Relaxed structures from a DFT study of these cases:
- interstitial C in WSi2 (I4/mmm)
- off-center C on W's site in WSi2 (I4/mmm)
- C on Si's site in WSi2 (I4/mmm)

They can include metastable forms and reference structures, such as a clean host or a free molecule. Learned potentials proposed many of the starting structures, and made any amorphous part.

A periodic cell (CSi150W75), relaxed in r2SCAN:
226
Lattice="-16.0581 0 0 0 16.0581 0 8.029 8.029 -11.7061" pbc="T T T"
W -4.815 11.24 -11.701
W 4.815 11.24 -11.701
W -8.029 11.266 -11.689
W -8.029 14.467 -11.702
W -8.029 20.914 -11.668
W -8.029 8.162 -11.514
Si -3.207 9.639 -10.417
Si 0 9.634 -10.421
Si 3.207 9.639 -10.417
Si -6.39 9.668 -10.372
Si 6.39 9.668 -10.372
Si -3.213 12.848 -10.421
Si 0 12.844 -10.423
Si 3.213 12.848 -10.421
Si -6.421 12.855 -10.411
Si 6.421 12.855 -10.411
Si -6.424 16.069 -10.418
Si -3.214 16.061 -10.42
Si 0 16.059 -10.42
Si 3.214 16.061 -10.42
Si 6.424 16.069 -10.418
Si -6.425 19.289 -10.414
Si -3.207 19.266 -10.417
Si 0 19.269 -10.417
Si 3.207 19.266 -10.417
Si 6.425 19.289 -10.414
Si -6.386 22.505 -10.368
Si -3.212 22.484 -10.416
Si 0 22.481 -10.42
Si 3.212 22.484 -10.416
Si 6.386 22.505 -10.368
Si -4.811 8.038 -9.079
Si -1.605 8.027 -9.095
Si 1.605 8.027 -9.095
Si 4.811 8.038 -9.079
Si -8.029 11.249 -9.074
Si -1.606 11.239 -9.1
Si 1.606 11.239 -9.1
Si -4.812 11.251 -9.086
Si 4.812 11.251 -9.086
Si -8.029 14.458 -9.092
Si -4.818 14.458 -9.095
Si -1.607 14.452 -9.101
Si 1.607 14.452 -9.101
Si 4.818 14.458 -9.095
Si -8.029 17.673 -9.092
Si -4.819 17.669 -9.094
Si -1.605 17.662 -9.095
Si 1.605 17.662 -9.095
Si 4.819 17.669 -9.094
Si -8.029 20.883 -9.077
Si -4.814 20.874 -9.084
Si -1.605 20.874 -9.093
Si 1.605 20.874 -9.093
Si 4.814 20.874 -9.084
Si -8.029 8.051 -9.021
W -9.639 6.424 -7.789
W -6.419 6.424 -7.789
W -3.211 6.42 -7.803
W 0 6.419 -7.806
W 3.211 6.42 -7.803
W -3.211 9.632 -7.806
W 0 9.628 -7.811
W 3.211 9.632 -7.806
W -9.649 9.651 -7.777
W -6.409 9.651 -7.777
W -3.214 12.847 -7.811
W 0 12.835 -7.82
W 3.214 12.847 -7.811
W -9.636 12.855 -7.8
W -6.422 12.855 -7.8
W -9.634 16.065 -7.806
W -6.425 16.065 -7.806
W -3.214 16.06 -7.811
W 0 16.059 -7.814
W 3.214 16.06 -7.811
W -9.639 19.272 -7.798
W -6.419 19.272 -7.798
W -3.21 19.27 -7.804
W 0 19.267 -7.802
W 3.21 19.27 -7.804
Si -11.246 4.813 -6.507
Si -8.029 4.817 -6.504
Si -4.812 4.813 -6.507
Si -1.605 4.814 -6.514
Si 1.605 4.814 -6.514
Si -11.246 8.027 -6.506
Si -8.029 8.036 -6.494
Si -4.813 8.027 -6.506
Si -1.605 8.024 -6.518
Si 1.605 8.024 -6.518
Si -11.241 11.242 -6.512
Si -8.029 11.247 -6.506
Si -4.817 11.242 -6.512
Si -1.608 11.232 -6.529
Si 1.608 11.232 -6.529
Si -1.61 14.446 -6.535
Si 1.61 14.446 -6.535
Si -11.239 14.456 -6.52
Si -8.029 14.458 -6.514
Si -4.819 14.456 -6.52
Si -11.24 17.666 -6.516
Si -8.029 17.667 -6.515
Si -4.818 17.666 -6.516
Si -1.605 17.659 -6.515
Si 1.605 17.659 -6.515
Si -9.636 6.421 -5.182
Si -6.422 6.421 -5.182
Si -3.209 6.418 -5.187
Si 0 6.418 -5.19
Si 3.209 6.418 -5.187
Si -9.634 9.635 -5.185
Si -6.424 9.635 -5.185
Si -3.215 9.624 -5.198
Si 0 9.619 -5.205
Si 3.215 9.624 -5.198
Si -9.632 12.849 -5.191
Si -6.426 12.849 -5.191
Si -3.226 12.837 -5.216
Si 0 12.833 -5.232
Si 3.226 12.837 -5.216
Si 0 16.029 -5.209
Si -9.634 16.06 -5.194
Si -6.424 16.06 -5.194
Si -3.213 16.058 -5.201
Si 3.213 16.058 -5.201
Si -9.635 19.271 -5.189
Si -6.423 19.271 -5.189
Si -3.205 19.264 -5.188
Si 0 19.268 -5.187
Si 3.205 19.264 -5.188
W -1.638 14.411 -3.955
W 1.638 14.411 -3.955
W -11.245 4.814 -3.899
W -8.029 4.816 -3.898
W -4.813 4.814 -3.899
W -1.603 4.812 -3.899
W 1.603 4.812 -3.899
W -11.243 8.027 -3.898
W -8.029 8.028 -3.895
W -4.816 8.027 -3.898
W -1.605 8.022 -3.903
W 1.605 8.022 -3.903
W -11.235 11.234 -3.908
W -8.029 11.243 -3.897
W -4.823 11.234 -3.908
W -1.618 11.217 -3.926
W 1.618 11.217 -3.926
W -11.236 14.452 -3.906
W -8.029 14.455 -3.902
W -4.822 14.452 -3.906
W -11.239 17.666 -3.907
W -8.029 17.664 -3.901
W -4.819 17.666 -3.907
W -1.601 17.651 -3.896
W 1.601 17.651 -3.896
Si 0 12.787 -2.717
Si -12.852 3.208 -2.608
Si -9.636 3.211 -2.612
Si -6.422 3.211 -2.612
Si -3.206 3.208 -2.608
Si 0 3.211 -2.603
Si -12.849 6.421 -2.61
Si -9.637 6.421 -2.61
Si -6.421 6.421 -2.61
Si -3.209 6.421 -2.61
Si 0 6.422 -2.61
Si -12.846 9.629 -2.615
Si -9.633 9.633 -2.611
Si -6.425 9.633 -2.611
Si -3.212 9.629 -2.615
Si 0 9.629 -2.622
Si -12.826 12.808 -2.649
Si -9.633 12.846 -2.615
Si -6.426 12.846 -2.615
Si -3.232 12.808 -2.649
Si 0 15.998 -2.643
Si -12.838 16.072 -2.632
Si -9.633 16.06 -2.617
Si -6.425 16.06 -2.617
Si -3.221 16.072 -2.632
Si -14.265 14.408 -1.393
Si -1.794 14.408 -1.393
Si -14.472 1.601 -1.272
Si -11.245 1.609 -1.291
Si -8.029 1.607 -1.29
Si -4.814 1.609 -1.291
Si -1.586 1.601 -1.272
Si -14.456 4.816 -1.283
Si -11.242 4.819 -1.289
Si -8.029 4.817 -1.29
Si -4.816 4.819 -1.289
Si -1.602 4.816 -1.283
Si -14.453 8.035 -1.288
Si -11.242 8.03 -1.288
Si -8.029 8.027 -1.288
Si -4.816 8.03 -1.288
Si -1.605 8.035 -1.288
Si -11.237 11.237 -1.29
Si -8.029 11.241 -1.288
Si -4.821 11.237 -1.29
Si -14.449 11.255 -1.3
Si -1.609 11.255 -1.3
Si -11.229 14.453 -1.295
Si -8.029 14.453 -1.291
Si -4.83 14.453 -1.295
C 0 14.712 -1.171
W -9.636 3.21 -0.003
W -6.422 3.21 -0.003
W -12.849 6.426 0
W -9.636 6.423 -0.002
W -6.422 6.423 -0.002
W -3.209 6.426 0
W -12.849 9.642 -0.001
W -9.635 9.636 0
W -6.423 9.636 0
W -3.209 9.642 -0.001
W 0 9.664 -0.006
W -9.639 12.846 -0.001
W -6.419 12.846 -0.001
W -12.851 12.852 -0.006
W -3.207 12.852 -0.006
W -12.851 16.054 -0.006
W -9.639 16.058 -0.003
W -6.419 16.058 -0.003
W -3.207 16.054 -0.006

A periodic cell (CSi150W75), relaxed in r2SCAN:
226
Lattice="-16.0581 0 0 0 16.0581 0 8.029 8.029 -11.7061" pbc="T T T"
W -4.799 8.038 -11.7
W -1.597 8.036 -11.698
W 1.597 8.036 -11.698
W 4.799 8.038 -11.7
W -1.601 11.251 -11.696
W 1.601 11.251 -11.696
W -1.603 14.452 -11.694
W 1.603 14.452 -11.694
W -1.601 17.654 -11.696
W 1.601 17.654 -11.696
W -4.799 20.867 -11.7
W -1.597 20.869 -11.698
W 1.597 20.869 -11.698
W 4.799 20.867 -11.7
Si -6.424 9.628 -10.426
Si -3.204 9.641 -10.41
Si 0 9.642 -10.408
Si 3.204 9.641 -10.41
Si 6.424 9.628 -10.426
Si -6.427 12.844 -10.423
Si -3.215 12.848 -10.415
Si 3.215 12.848 -10.415
Si 6.427 12.844 -10.423
Si 0 12.852 -10.403
Si -6.427 16.06 -10.423
Si -3.215 16.056 -10.415
Si 0 16.052 -10.403
Si 3.215 16.056 -10.415
Si 6.427 16.06 -10.423
Si -6.424 19.276 -10.426
Si -3.204 19.264 -10.41
Si 0 19.263 -10.408
Si 3.204 19.264 -10.41
Si 6.424 19.276 -10.426
Si -6.413 22.481 -10.428
Si -3.199 22.481 -10.412
Si 0 22.481 -10.41
Si 3.199 22.481 -10.412
Si 6.413 22.481 -10.428
Si -8.029 8.023 -9.107
Si -4.814 8.027 -9.095
Si -1.602 8.031 -9.087
Si 1.602 8.031 -9.087
Si 4.814 8.027 -9.095
Si -8.029 11.234 -9.103
Si -4.825 11.235 -9.1
Si -1.605 11.247 -9.084
Si 1.605 11.247 -9.084
Si 4.825 11.235 -9.1
Si -8.029 14.452 -9.101
Si -4.83 14.452 -9.098
Si -1.616 14.452 -9.083
Si 1.616 14.452 -9.083
Si 4.83 14.452 -9.098
Si -8.029 17.671 -9.103
Si -4.825 17.67 -9.1
Si -1.605 17.657 -9.084
Si 1.605 17.657 -9.084
Si 4.825 17.67 -9.1
Si -8.029 20.881 -9.107
Si -4.814 20.877 -9.095
Si -1.602 20.873 -9.087
Si 1.602 20.873 -9.087
Si 4.814 20.877 -9.095
W -9.632 6.423 -7.816
W -6.426 6.423 -7.816
W -3.21 6.423 -7.802
W 0 6.423 -7.797
W 3.21 6.423 -7.802
W -9.63 9.625 -7.814
W -6.428 9.625 -7.814
W -3.215 9.634 -7.803
W 0 9.643 -7.797
W 3.215 9.634 -7.803
W -9.626 12.84 -7.812
W -6.432 12.84 -7.812
W -3.231 12.838 -7.811
W 3.231 12.838 -7.811
W 0 12.867 -7.76
W 0 16.037 -7.76
W -9.626 16.065 -7.812
W -6.432 16.065 -7.812
W -3.231 16.067 -7.811
W 3.231 16.067 -7.811
W -9.63 19.28 -7.814
W -6.428 19.28 -7.814
W -3.215 19.271 -7.803
W 0 19.262 -7.797
W 3.215 19.271 -7.803
Si -11.238 4.822 -6.519
Si -8.029 4.824 -6.522
Si -4.821 4.822 -6.519
Si -1.606 4.818 -6.513
Si 1.606 4.818 -6.513
Si -11.238 8.024 -6.519
Si -8.029 8.023 -6.522
Si -4.821 8.024 -6.519
Si -1.606 8.028 -6.513
Si 1.606 8.028 -6.513
Si -11.215 11.224 -6.525
Si -8.029 11.231 -6.522
Si -4.843 11.224 -6.525
Si -1.635 11.232 -6.518
Si 1.635 11.232 -6.518
Si -11.211 14.452 -6.523
Si -8.029 14.452 -6.522
Si -4.847 14.452 -6.523
Si -1.686 14.452 -6.525
Si 1.686 14.452 -6.525
Si -11.215 17.681 -6.525
Si -8.029 17.674 -6.522
Si -4.843 17.681 -6.525
Si -1.635 17.672 -6.518
Si 1.635 17.672 -6.518
Si -9.633 6.423 -5.194
Si -6.425 6.423 -5.194
Si -3.213 6.423 -5.191
Si 0 6.423 -5.188
Si 3.213 6.423 -5.191
Si -9.625 9.62 -5.196
Si -6.433 9.62 -5.196
Si -3.227 9.621 -5.193
Si 0 9.636 -5.19
Si 3.227 9.621 -5.193
Si -9.619 12.837 -5.196
Si -6.44 12.837 -5.196
Si -3.286 12.802 -5.214
Si 0 12.763 -5.205
Si 3.286 12.802 -5.214
Si -9.619 16.067 -5.196
Si -6.44 16.067 -5.196
Si -3.286 16.102 -5.214
Si 0 16.141 -5.205
Si 3.286 16.102 -5.214
Si -9.625 19.285 -5.196
Si -6.433 19.285 -5.196
Si -3.227 19.284 -5.193
Si 0 19.268 -5.19
Si 3.227 19.284 -5.193
W -11.235 4.822 -3.902
W -8.029 4.824 -3.902
W -4.823 4.822 -3.902
W -1.609 4.812 -3.902
W 1.609 4.812 -3.902
W -11.235 8.024 -3.902
W -8.029 8.023 -3.902
W -4.823 8.024 -3.902
W -1.609 8.034 -3.902
W 1.609 8.034 -3.902
W -11.221 11.22 -3.902
W -8.029 11.229 -3.902
W -4.838 11.22 -3.902
W -1.624 11.242 -3.902
W 1.624 11.242 -3.902
W -11.181 14.452 -3.902
W -8.029 14.452 -3.902
W -4.878 14.452 -3.902
W -1.888 14.452 -3.902
C 0 14.452 -3.902
W 1.888 14.452 -3.902
W -11.221 17.685 -3.902
W -8.029 17.675 -3.902
W -4.838 17.685 -3.902
W -1.624 17.663 -3.902
W 1.624 17.663 -3.902
Si -12.831 3.226 -2.611
Si -9.625 3.226 -2.608
Si -6.433 3.226 -2.608
Si -3.227 3.226 -2.611
Si 0 3.21 -2.614
Si -12.845 6.423 -2.613
Si -9.633 6.423 -2.61
Si -6.425 6.423 -2.61
Si -3.213 6.423 -2.613
Si 0 6.423 -2.616
Si -12.831 9.621 -2.611
Si -9.625 9.62 -2.608
Si -6.433 9.62 -2.608
Si -3.227 9.621 -2.611
Si 0 9.636 -2.614
Si -12.772 12.802 -2.59
Si -9.619 12.837 -2.608
Si -6.44 12.837 -2.608
Si -3.286 12.802 -2.59
Si 0 12.763 -2.599
Si -12.772 16.102 -2.59
Si -9.619 16.067 -2.608
Si -6.44 16.067 -2.608
Si -3.286 16.102 -2.59
Si 0 16.141 -2.599
Si -14.424 1.614 -1.286
Si -11.215 1.623 -1.279
Si -8.029 1.616 -1.282
Si -4.843 1.623 -1.279
Si -1.635 1.614 -1.286
Si -14.452 4.818 -1.291
Si -11.238 4.822 -1.285
Si -8.029 4.824 -1.282
Si -4.821 4.822 -1.285
Si -1.606 4.818 -1.291
Si -14.452 8.028 -1.291
Si -11.238 8.024 -1.285
Si -8.029 8.023 -1.282
Si -4.821 8.024 -1.285
Si -1.606 8.028 -1.291
Si -14.424 11.232 -1.286
Si -11.215 11.224 -1.279
Si -8.029 11.231 -1.282
Si -4.843 11.224 -1.279
Si -1.635 11.232 -1.286
Si -14.372 14.452 -1.279
Si -11.211 14.452 -1.282
Si -8.029 14.452 -1.282
Si -4.847 14.452 -1.282
Si -1.686 14.452 -1.279
W -12.843 3.213 -0.001
W -3.215 3.213 -0.001
W 0 3.204 -0.007
W -12.848 6.423 -0.002
W -3.21 6.423 -0.002
W 0 6.423 -0.007
W -12.843 9.634 -0.001
W -3.215 9.634 -0.001
W 0 9.643 -0.007
W 0 12.867 -0.044
W 0 16.037 -0.044

A periodic cell (CSi150W74), relaxed in r2SCAN:
225
Lattice="-16.0581 0 0 0 16.0581 0 8.029 8.029 -11.7061" pbc="T T T"
W 4.789 8.039 -11.685
W -8.032 11.155 -11.694
W -4.814 11.234 -11.704
W 4.819 11.242 -11.702
W 8.027 14.424 -11.703
W 8.023 17.684 -11.704
W 4.753 20.813 -11.667
W -8.006 20.921 -11.674
C -8.062 8.782 -10.851
Si -6.364 9.56 -10.42
Si -3.2 9.638 -10.415
Si 0.006 9.63 -10.42
Si 3.219 9.621 -10.419
Si 6.34 9.629 -10.359
Si -6.414 12.835 -10.414
Si -3.205 12.848 -10.421
Si 0.001 12.846 -10.42
Si 6.41 12.841 -10.41
Si 3.203 12.85 -10.419
Si -6.426 16.063 -10.421
Si -3.216 16.057 -10.421
Si -0.002 16.056 -10.42
Si 3.214 16.06 -10.42
Si 6.421 16.06 -10.418
Si -6.432 19.295 -10.422
Si -3.208 19.265 -10.419
Si 0.004 19.268 -10.419
Si 3.214 19.271 -10.419
Si 6.408 19.271 -10.412
Si 6.259 22.328 -10.431
Si -6.334 22.434 -10.431
Si -3.195 22.466 -10.41
Si 0.003 22.477 -10.416
Si 3.2 22.464 -10.406
Si -4.799 8.037 -9.097
Si -1.6 8.029 -9.09
Si 1.604 8.028 -9.089
Si 4.806 8.035 -9.091
Si -4.815 11.243 -9.087
Si -1.601 11.241 -9.094
Si 1.604 11.239 -9.095
Si -8.028 11.262 -9.066
Si 4.8 11.256 -9.074
Si -8.029 14.452 -9.092
Si -4.82 14.453 -9.096
Si -1.607 14.453 -9.095
Si 1.605 14.454 -9.096
Si 4.816 14.454 -9.093
Si -8.03 17.67 -9.094
Si -4.822 17.666 -9.098
Si -1.607 17.663 -9.096
Si 1.605 17.661 -9.096
Si 4.815 17.661 -9.093
Si 4.78 20.843 -9.075
Si -8.032 20.89 -9.099
Si -4.811 20.872 -9.095
Si -1.6 20.87 -9.092
Si 1.6 20.87 -9.09
Si -8.045 8.107 -9.013
W -9.633 6.44 -7.836
W -3.209 6.421 -7.801
W -0.002 6.422 -7.801
W 3.204 6.422 -7.79
W -6.434 6.452 -7.837
W -6.405 9.648 -7.79
W -3.207 9.636 -7.803
W 0 9.635 -7.804
W 3.204 9.64 -7.796
W -9.661 9.661 -7.769
W -9.637 12.849 -7.8
W -6.424 12.845 -7.803
W -3.215 12.843 -7.814
W 0.003 12.847 -7.81
W 3.209 12.849 -7.803
W -9.634 16.058 -7.806
W -6.427 16.059 -7.809
W -3.217 16.061 -7.814
W 0.001 16.06 -7.809
W 3.211 16.057 -7.804
W -9.636 19.271 -7.797
W -6.421 19.276 -7.804
W -3.214 19.271 -7.806
W -0.001 19.267 -7.803
W 3.202 19.259 -7.793
Si -11.247 4.817 -6.511
Si -8.029 4.822 -6.524
Si -4.817 4.821 -6.519
Si -1.606 4.815 -6.513
Si 1.603 4.815 -6.51
Si -11.255 8.035 -6.506
Si -4.809 8.034 -6.511
Si -1.603 8.031 -6.511
Si 1.601 8.031 -6.509
Si -8.034 8.05 -6.489
Si -11.254 11.25 -6.498
Si -8.028 11.246 -6.499
Si -4.807 11.247 -6.506
Si -1.605 11.247 -6.513
Si 1.601 11.244 -6.511
Si -1.611 14.45 -6.52
Si -11.243 14.455 -6.515
Si -8.027 14.454 -6.513
Si -4.813 14.454 -6.517
Si 1.602 14.452 -6.516
Si -11.238 17.664 -6.516
Si -8.028 17.666 -6.516
Si -4.821 17.665 -6.519
Si -1.612 17.662 -6.522
Si 1.605 17.661 -6.514
Si -9.64 6.426 -5.195
Si -6.421 6.429 -5.197
Si -3.207 6.423 -5.189
Si -0.003 6.423 -5.187
Si 3.203 6.423 -5.184
Si -9.641 9.643 -5.177
Si -6.413 9.647 -5.181
Si -3.207 9.64 -5.185
Si -0.005 9.641 -5.186
Si 3.199 9.644 -5.18
Si -9.633 12.85 -5.187
Si -6.42 12.849 -5.187
Si -3.215 12.845 -5.188
Si 0.002 12.841 -5.188
Si 3.206 12.852 -5.187
Si -9.63 16.056 -5.194
Si -6.421 16.055 -5.193
Si -3.228 16.061 -5.196
Si -0.004 16.055 -5.215
Si 3.219 16.054 -5.195
Si -9.631 19.271 -5.193
Si -6.418 19.266 -5.193
Si -3.218 19.271 -5.198
Si -0.005 19.269 -5.191
Si 3.211 19.267 -5.189
W -1.609 14.456 -3.985
W -11.24 4.818 -3.902
W -8.028 4.823 -3.909
W -4.82 4.821 -3.906
W -1.609 4.816 -3.9
W 1.603 4.811 -3.897
W -11.245 8.028 -3.898
W -8.03 8.028 -3.902
W -4.816 8.028 -3.902
W -1.605 8.026 -3.898
W 1.599 8.03 -3.895
W -11.244 11.244 -3.897
W -8.028 11.243 -3.897
W -4.813 11.245 -3.899
W -1.605 11.238 -3.906
W 1.598 11.254 -3.896
W -11.232 14.449 -3.909
W -8.03 14.452 -3.903
W -4.828 14.452 -3.913
W 1.614 14.467 -3.892
W 1.602 17.649 -3.891
W -11.234 17.666 -3.908
W -8.027 17.664 -3.903
W -4.817 17.663 -3.907
W -1.609 17.671 -3.908
Si -0.064 16.004 -2.677
Si -12.845 3.206 -2.615
Si -9.628 3.214 -2.617
Si -6.424 3.211 -2.617
Si -3.228 3.212 -2.625
Si -0.003 3.187 -2.612
Si -12.853 6.421 -2.609
Si -9.637 6.424 -2.613
Si -6.422 6.425 -2.614
Si -3.209 6.423 -2.611
Si -0.003 6.421 -2.61
Si -12.854 9.638 -2.609
Si -9.635 9.634 -2.61
Si -6.421 9.635 -2.612
Si -3.203 9.65 -2.608
Si -0.012 9.655 -2.608
Si -9.628 12.844 -2.612
Si -12.856 12.852 -2.612
Si -6.409 12.852 -2.609
Si -3.122 12.941 -2.574
Si -0.1 12.942 -2.572
Si -3.144 15.947 -2.586
Si -12.826 16.048 -2.622
Si -6.408 16.048 -2.613
Si -9.627 16.056 -2.616
Si -14.384 1.606 -1.32
Si -11.224 1.612 -1.301
Si -8.022 1.602 -1.291
Si -4.819 1.597 -1.306
Si -1.702 1.644 -1.348
Si -14.457 4.789 -1.283
Si -11.242 4.815 -1.288
Si -8.026 4.816 -1.291
Si -4.818 4.817 -1.289
Si -1.608 4.795 -1.285
Si -14.457 8.031 -1.286
Si -11.247 8.03 -1.288
Si -8.028 8.03 -1.289
Si -4.813 8.031 -1.29
Si -1.609 8.034 -1.287
Si -11.234 11.234 -1.29
Si -8.024 11.241 -1.289
Si -4.826 11.231 -1.303
Si -14.459 11.259 -1.298
Si -1.618 11.307 -1.286
Si -11.223 14.435 -1.301
Si -8.02 14.449 -1.289
Si -4.769 14.435 -1.289
Si -14.414 14.461 -1.273
Si -0.622 15.529 -0.404
W -9.631 3.211 -0.002
W -6.42 3.211 -0.002
W -12.853 6.418 0
W -9.636 6.423 -0.004
W -6.423 6.423 -0.002
W -3.21 6.417 0.001
W -12.851 9.634 -0.002
W -9.634 9.632 0
W -6.425 9.63 0
W -3.207 9.622 -0.002
W -12.821 12.834 -0.005
W -9.63 12.843 0
W -6.433 12.848 -0.001
W -12.803 16.041 -0.013
W -9.639 16.056 -0.002
W -6.415 16.051 -0.001

A periodic cell (CSi150W74), relaxed in r2SCAN:
225
Lattice="-16.0581 0 0 0 16.0581 0 8.029 8.029 -11.7061" pbc="T T T"
W -4.79 8.019 -11.689
W -1.616 8.031 -11.704
W -1.603 11.244 -11.704
W -1.604 14.452 -11.703
W 1.605 14.452 -11.704
W -1.605 17.661 -11.705
W 1.605 17.66 -11.705
W 4.815 17.657 -11.705
W -8.031 20.885 -11.7
W -4.8 20.859 -11.702
W 4.799 20.853 -11.701
Si 7.002 8.982 -10.88
Si -6.435 22.509 -10.46
Si -6.349 9.644 -10.375
Si -3.199 9.647 -10.405
Si 0.007 9.638 -10.416
Si 3.254 9.647 -10.419
Si -6.43 12.818 -10.416
Si -3.211 12.846 -10.416
Si 0.004 12.846 -10.413
Si 3.216 12.841 -10.413
Si 6.421 12.779 -10.432
Si -6.426 16.049 -10.419
Si 6.42 16.047 -10.419
Si -3.213 16.055 -10.417
Si 0.002 16.055 -10.415
Si 3.214 16.052 -10.415
Si -6.413 19.27 -10.411
Si -3.207 19.264 -10.417
Si 0.001 19.269 -10.418
Si 3.205 19.262 -10.414
Si 6.408 19.266 -10.409
Si -3.203 22.47 -10.409
Si 0.004 22.485 -10.418
Si 3.211 22.479 -10.406
Si 6.425 22.469 -10.446
Si -4.796 8.027 -9.084
Si -1.6 8.033 -9.091
Si 1.617 8.039 -9.096
Si 4.848 8.087 -9.11
Si -8.09 11.173 -9.12
Si -4.818 11.244 -9.086
Si -1.598 11.247 -9.088
Si 1.616 11.239 -9.093
Si 4.879 11.175 -9.122
Si -8.037 14.435 -9.097
Si -4.822 14.448 -9.094
Si 1.61 14.449 -9.09
Si 4.824 14.436 -9.098
Si -1.605 14.454 -9.09
Si -8.032 17.661 -9.093
Si -4.819 17.66 -9.095
Si -1.605 17.663 -9.095
Si 1.606 17.662 -9.092
Si 4.815 17.658 -9.092
Si -8.031 20.872 -9.095
Si -4.83 20.89 -9.103
Si -1.602 20.876 -9.095
Si 1.607 20.878 -9.095
Si 4.821 20.889 -9.095
Si -8.017 8.037 -9.021
W -9.627 6.423 -7.812
W -6.427 6.432 -7.819
W -3.209 6.426 -7.802
W 0.003 6.43 -7.808
W 3.216 6.427 -7.803
W -9.628 9.623 -7.758
W -6.411 9.631 -7.797
W -3.203 9.644 -7.794
W 0.001 9.641 -7.802
W 3.205 9.637 -7.796
W -9.634 12.846 -7.803
W -6.423 12.84 -7.806
W 3.216 12.842 -7.804
W -3.206 12.851 -7.799
W 0.003 12.855 -7.792
W -9.637 16.057 -7.806
W -6.429 16.055 -7.809
W -3.214 16.056 -7.806
W 0 16.058 -7.798
W 3.21 16.055 -7.799
W -9.64 19.268 -7.801
W -6.426 19.271 -7.805
W -3.217 19.274 -7.812
W 0.002 19.274 -7.81
W 3.212 19.27 -7.804
Si -11.241 4.82 -6.517
Si -8.033 4.816 -6.517
Si -4.821 4.822 -6.523
Si -1.605 4.826 -6.524
Si 1.611 4.828 -6.522
Si -11.249 8.029 -6.515
Si -8.031 8.03 -6.494
Si -4.809 8.034 -6.511
Si -1.602 8.035 -6.514
Si 1.609 8.036 -6.516
Si -11.239 11.24 -6.519
Si -8.029 11.248 -6.516
Si -4.811 11.249 -6.508
Si -1.602 11.246 -6.509
Si 1.609 11.245 -6.512
Si -11.238 14.446 -6.517
Si -8.034 14.447 -6.518
Si -4.827 14.446 -6.52
Si -1.606 14.457 -6.505
Si 1.609 14.454 -6.504
Si -11.241 17.662 -6.516
Si -8.033 17.662 -6.517
Si -4.824 17.664 -6.522
Si -1.613 17.673 -6.529
Si 1.608 17.669 -6.517
Si -9.638 6.425 -5.191
Si -6.425 6.426 -5.196
Si -3.215 6.432 -5.197
Si 0.002 6.432 -5.199
Si 3.215 6.43 -5.194
Si -9.64 9.64 -5.195
Si -6.422 9.641 -5.185
Si -3.209 9.64 -5.187
Si 0.002 9.64 -5.189
Si 3.214 9.639 -5.189
Si -9.637 12.843 -5.193
Si -6.426 12.846 -5.193
Si -3.211 12.853 -5.184
Si 0.001 12.854 -5.176
Si 3.21 12.851 -5.183
Si -9.636 16.057 -5.192
Si -6.429 16.057 -5.195
Si -3.224 16.064 -5.196
Si -0.004 16.083 -5.197
Si 3.212 16.062 -5.185
Si -9.636 19.271 -5.191
Si -6.429 19.272 -5.196
Si -3.231 19.286 -5.213
Si -0.002 19.284 -5.209
Si 3.216 19.275 -5.196
W -11.242 4.819 -3.901
W -8.031 4.821 -3.905
W -4.83 4.83 -3.914
W -1.613 4.835 -3.924
W 1.611 4.826 -3.912
W -11.24 8.028 -3.898
W -8.028 8.028 -3.902
W -4.819 8.031 -3.902
W -1.605 8.036 -3.902
W 1.606 8.033 -3.901
W -11.245 11.244 -3.896
W -8.028 11.24 -3.898
W -4.816 11.244 -3.899
W -1.607 11.247 -3.898
W 1.606 11.247 -3.898
W -4.822 14.45 -3.907
W -11.244 14.453 -3.901
W -8.031 14.452 -3.902
W -1.592 14.478 -3.864
W 1.583 14.482 -3.851
W -11.243 17.667 -3.901
W -8.034 17.665 -3.903
W -4.83 17.668 -3.915
W -1.64 17.701 -3.94
W 1.612 17.677 -3.899
Si -0.001 3.262 -2.655
Si -12.847 3.219 -2.617
Si -9.634 3.214 -2.612
Si -6.429 3.216 -2.615
Si -3.245 3.252 -2.646
Si -12.846 6.426 -2.612
Si -9.635 6.425 -2.611
Si -6.424 6.424 -2.61
Si -3.217 6.429 -2.616
Si -0.001 6.426 -2.618
Si -12.845 9.634 -2.612
Si -9.636 9.635 -2.613
Si -6.424 9.634 -2.611
Si -3.214 9.635 -2.611
Si 0 9.638 -2.612
Si -9.633 12.844 -2.613
Si -6.428 12.844 -2.613
Si -12.854 12.856 -2.602
Si -3.211 12.852 -2.605
Si -0.002 12.852 -2.598
Si -12.839 16.064 -2.598
Si -9.635 16.058 -2.614
Si -6.427 16.059 -2.617
Si -3.231 16.062 -2.612
Si -0.039 16.16 -2.626
Si -1.75 1.673 -1.389
Si -14.412 1.554 -1.273
Si -11.238 1.614 -1.289
Si -8.028 1.606 -1.288
Si -4.827 1.613 -1.297
Si -14.441 4.81 -1.296
Si -11.234 4.821 -1.286
Si -8.026 4.817 -1.287
Si -4.81 4.806 -1.285
Si -1.624 4.819 -1.306
Si -14.453 8.026 -1.287
Si -11.241 8.027 -1.287
Si -8.03 8.028 -1.287
Si -4.817 8.024 -1.286
Si -1.608 8.027 -1.288
Si -14.441 11.24 -1.289
Si -11.238 11.238 -1.288
Si -8.029 11.239 -1.288
Si -4.823 11.236 -1.288
Si -1.619 11.238 -1.289
Si -11.235 14.439 -1.292
Si -4.822 14.441 -1.297
Si -1.642 14.408 -1.254
Si -8.028 14.453 -1.288
Si -14.432 14.431 -1.231
C -0.093 0.881 -0.812
W -6.416 0.002 -0.002
W -12.835 3.212 0.001
W -6.43 3.211 0.001
W -3.24 3.237 -0.045
W 0.02 3.198 -0.039
W -12.848 6.419 0
W -3.208 6.424 -0.001
W -0.003 6.401 -0.008
W -12.848 9.628 0.001
W -0.002 9.648 0
W -9.631 12.846 0.001
W -6.426 12.845 0.001
W -3.251 16.026 -0.012
